second transition state in the aqueous cleavage of the Si-N bond of Si(OH)3-NH2 (a cluster model of silicon nitride) by water (helped by acetic acid), 3 further explicit waters, etchant at 1 mol/L, associative path; at this point: Si-N breaks by B3LYP-D4/C-PCM => Si–N distance to the leaving group 2.546 Å, imaginary frequency (absolute value) 81 cm-1
third intermediate in the aqueous cleavage of the Si-N bond of Si(OH)3-NH2 (a cluster model of silicon nitride) by OH⁻ with N(CH3)4⁺, 3 further explicit waters, etchant at 1 mol/L, its parts already together, associative path; at this point: adduct by B3LYP-D4/C-PCM => Si–N distance to the leaving group 2.070 Å
the second transition state in the aqueous cleavage of the Si-N bond of SiF3-NHSiH3 (a cluster model of silicon nitride) by water (helped by NH3), 3 further explicit waters, etchant at 1 mol/L, associative path; at this point: 2 H transfers by B3LYP-D4/C-PCM => Si–N distance to the leaving group 1.717 Å, imaginary frequency (absolute value) 565 cm-1
second intermediate (INT2) in Si-N bond cleavage by H2F3⁻(aq) in silicon nitride represented by the cluster Si(NH2)3-N(SiH3)2, 3 further explicit waters, etchant at 1 mol/L, associative path; at this point: adduct by B3LYP-D4/C-PCM => Si–N distance to the leaving group 1.881 Å, length of the new Si-F bond 1.717 Å, angle θ between the newly formed bond and the bond to the leaving group (LG) 88 deg
transition state of the gas-phase reaction Si(CH3)3(N(CH3)2) + SiF(OSiH3)3 → SiF(CH3)3 + Si(OSiH3)3(N(CH3)2), singlet path; second reactant: a molecular model of a fluoride; surface modeled: silica by ωB97X-D3(BJ) => Si-N distance (forming bond) 1.81 Å, MBO of the forming Si–N bond 0.87
intermediate formed during Si–N scission of the SiCN model cluster Si(NH2)3-NHCH3 by aqueous HF, 3 further explicit waters, etchant at 1 mol/L, associative path; at this point: adduct by B3LYP-D4/C-PCM => Si–N distance to the leaving group 2.044 Å, length of the new Si-F bond 1.714 Å, angle θ between the newly formed bond and the bond to the leaving group (LG) 179 deg
intermediate in the aqueous cleavage of the Si-N bond of SiCl(OH)2-NHSiH3 (a cluster model of nitride with leftover Cl) by HF with H3O⁺, 3 further explicit waters, etchant at 1 mol/L, its parts already together, associative path; at this point: adduct by B3LYP-D4/C-PCM => Si–N distance to the leaving group 1.931 Å, length of the new Si-F bond 1.625 Å, angle θ between the newly formed bond and the bond to the leaving group (LG) 89 deg
third intermediate in the aqueous cleavage of the Si-N bond of SiF3-NHSi(OH)3 (a cluster model of silicon nitride) by OH⁻, 3 further explicit waters, etchant at 1 mol/L, associative path; at this point: adduct by B3LYP-D4/C-PCM => Si–N distance to the leaving group 2.054 Å
fifth transition state in the aqueous cleavage of the Si-N bond of Si(NH2)2(OH)-NHSiH3 (a cluster model of silicon nitride) by HF2⁻ with NH4⁺, 3 further explicit waters, etchant at 1 mol/L, its parts already together, associative path; at this point: H transfer by B3LYP-D4/C-PCM => Si–N distance to the leaving group 1.964 Å, imaginary frequency (absolute value) 840 cm-1
first transition state in the aqueous cleavage of the Si-N bond of Si(NHSiH3)3-NH2 (a cluster model of silicon nitride) by water, 3 further explicit waters, in pure water, associative path; at this point: Si-O forms by B3LYP-D4/C-PCM => Si–N distance to the leaving group 1.838 Å, imaginary frequency (absolute value) 112 cm-1, Si-O distance (forming bond) 2.619 Å, angle between the forming bond and the leaving-group bond 75 deg
the second transition state in the aqueous cleavage of the Si-N bond of Si(NHSiH3)(NH2)2-NHSiH3 (a cluster model of silicon nitride) by HF2⁻, 3 further explicit waters, etchant at 1 mol/L, associative path; at this point: 2 H transfers by B3LYP-D4/C-PCM => Si–N distance to the leaving group 1.852 Å, imaginary frequency (absolute value) 893 cm-1
intermediate 1 for H3PO4-assisted Si-N hydrolysis of Si(NHSiH3)2(NH2)-NH2 (Si3N4 cluster model) in water, 3 further explicit waters, etchant at 1 mol/L, associative path; at this point: adduct by B3LYP-D4/C-PCM => Si–N distance to the leaving group 1.745 Å, length of the new Si-O bond 1.815 Å, angle θ between the newly formed bond and the bond to the leaving group (LG) 94 deg
third transition state in the aqueous cleavage of the Si-N bond of SiF3-N(SiH3)2 (a cluster model of silicon nitride) by water (helped by NH4⁺), 3 further explicit waters, etchant at 1 mol/L, associative path; at this point: H transfer by B3LYP-D4/C-PCM => Si–N distance to the leaving group 1.817 Å, imaginary frequency (absolute value) 1064 cm-1
fourth intermediate in the aqueous cleavage of the Si-N bond of Si(NH2)3-NHSi(CH3)3 (a cluster model of SiCN) by H3PO4, 3 further explicit waters, etchant at 1 mol/L, associative path; at this point: adduct by B3LYP-D4/C-PCM => Si–N distance to the leaving group 1.741 Å, length of the new Si-O bond 1.668 Å, angle θ between the newly formed bond and the bond to the leaving group (LG) 118 deg
second transition state in the aqueous cleavage of the Si-N bond of Si(OH)3-NHBH2 (a cluster model of SiBN) by acid hydrolysis with H3O⁺, 3 further explicit waters, etchant at 1 mol/L, associative path; at this point: Si-N breaks and 2 H transfers by B3LYP-D4/C-PCM => Si–N distance to the leaving group 2.068 Å, imaginary frequency (absolute value) 590 cm-1
the intermediate in the aqueous cleavage of the Si-N bond of Si(OH)3-NHSiH3 (a cluster model of silicon nitride) by HCl, 3 further explicit waters, etchant at 1 mol/L, its parts already together, associative path; at this point: adduct by B3LYP-D4/C-PCM => Si–N distance to the leaving group 1.902 Å, length of the new Si-Cl bond 2.405 Å, angle θ between the newly formed bond and the bond to the leaving group (LG) 180 deg